DFT results

When an In atom (bonded to 4 O at 2.03 to 2.15 Å) in a-In-Zn-O (cation ratio In:Zn = 2:1) (pristine structure from quench run 8) is calculated with LAK on r2SCAN geometries (remark: such values missed their lab check, which had only other elements; a learned potential made the glass), the ¹¹⁵In NQCC (C_Q) is -325 MHz.
When an In atom (bonded to 6 O at 2.04 to 2.63 Å) in amorphous oxide with a metal composition of In:Ga:Zn = 2:3:1 (pristine structure from quench run 4) is calculated with LAK on r2SCAN geometries (remark: such values missed their lab check, which had only other elements; a learned potential made the glass), the ¹¹⁵In NQCC (C_Q) is -234 MHz.
We ran LAK on r2SCAN geometries on an In atom (bonded to 6 O; 2.67 Å from the defect) at an O vacancy holding two H (charge +2; as one H on metal and a hydroxyl; the missing O was bonded to 3 In; nearest metals In at 2.0 Å, In at 2.3 Å, In at 2.7 Å, Zn at 2.8 Å and In at 3.5 Å) in amorphous In-Zn oxide (In:Zn = 5:1) (remark: such values missed their lab check, which had only other elements; a learned potential made the glass) and found that its ¹¹⁵In NQCC (C_Q) is -273 MHz.
When an In atom (with a share of the trapped electrons; neighbours O at 2.09, 2.17, 2.26 and 2.31 Å; nearest metal In at 2.85 Å; 1.78 Å from the defect) at an O vacancy (charge 0; the missing O was bonded to 4 In; nearest metals In at 1.8 Å, In at 1.9 Å, In at 2.3 Å, In at 2.8 Å and Zn at 3.8 Å) in amorphous oxide with a metal composition of In:Ga:Zn = 3:1:1 is calculated with r2SCAN meta-GGA (remark: such values missed their lab check, which had only other elements; a learned potential made the glass; the structure isn't a minimum in HSE06; includes a lasting rearrangement of the glass), the ¹¹⁵In NQCC (C_Q) is -279 MHz and the EFG tensor asymmetry is 0.40.